{"formula": "CaLuAlO₄", "sg": "I4mm", "xc": "r2SCAN", "density [g/cm³]": 6.64, "cohesive energy [eV/atom]": 6.51}